Calculated properties

V3Mo2Rh (#123); r²SCAN; volume-normalized absorption cross section of a small nanosphere in water (400–700 nm) 10 μm²/μm³; volume-normalized absorption cross section of a small nanosphere in water (700–1350 nm) 2.5 μm²/μm³
LaCo3Ga2 (#191); r²SCAN; volume per atom 15.5 Å³ per atom
SrMoSiO5 (#15); r2SCAN+U; net magnetic moment μ 0.00 μB per atom
Ca4InSb (#123); r²SCAN; elastic constant C11 58.3 GPa; elastic constant C12 21.7 GPa; elastic constant C13 13.9 GPa; elastic constant C33 63.3 GPa; elastic constant C44 17.9 GPa; elastic constant C66 26.0 GPa
Ni2Pt6Al (#136); r²SCAN; size of the Al NMR quadrupolar coupling C_Q 3.66 MHz; position of the highest-frequency peak in the aluminum NQR spectrum 1.01 MHz
La6Ga2NF (#225); r2SCAN+rVV10; average net Bader charge per La atom 1.05 e; average net Bader charge per Ga atom -1.76 e; average net Bader charge per N atom -1.86 e; average net Bader charge per F atom -0.90 e
chalcopyrite CuInSe2 (I-42d); r²SCAN; centroid of the occupied Se 4p PDOS (E_F = 0) -3.72 eV
Au8In3 (#12); r²SCAN; mean ε2 over 800–2500 nm (interband only, no Drude term) 37
Cs2RbYBr6 (#14); r2SCAN+rVV10; computed energy gap 4.97 eV
MnPtCr2O8 (Cmmm); r2SCAN+U; main component V_zz of the EFG tensor at Mn 2.29 ×10²¹ V/m²; η_Q(Mn) 0.88; size of the Mn NMR quadrupolar coupling C_Q 18.2 MHz; position of the highest-frequency peak in the manganese NQR spectrum 4.92 MHz; main component V_zz of the EFG tensor at Cr -4.42 ×10²¹ V/m²; η_Q(Cr) 0.58
KY2Ti2O5S2 (#123); r²SCAN; volume scaling exponent of the magnetic moment 0.16; bulk modulus 77.8 GPa
NaTl2V3F12 (#166); r2SCAN+U; computed lowest direct bandgap 1.21 eV; computed fundamental gap including spin–orbit effects 1.22 eV
Y11Cu4In9 (Cmmm); r²SCAN; E_form -0.55 eV/atom
Ba2CuAmO6 (#139); r²SCAN; magnitude of the spin contribution to the copper magnetic moment in the presence of SOC 0.54 μ_B; magnitude of the spin contribution to the americium magnetic moment in the presence of SOC 3.17 μ_B; magnitude of the spin contribution to the oxygen magnetic moment in the presence of SOC 0.07 μ_B
ordered TiFeCoGa0.5Al0.5 (#115), 57Fe nuclear gamma resonance (NGR) spectrum; r²SCAN; isomeric shift of Fe referred to alpha iron 0.10 mm/s; quadrupolar splitting for Fe 0.00 mm/s; main component V_zz of the EFG tensor at Fe 0.009 ×10²¹ V/m²; η_Q(Fe) 0.89
Y6Pt13Ga4 (#229); r²SCAN; volume-normalized absorption cross section of a small nanosphere in water (400–700 nm) 15 μm²/μm³; volume-normalized absorption cross section of a small nanosphere in water (700–1350 nm) 4.4 μm²/μm³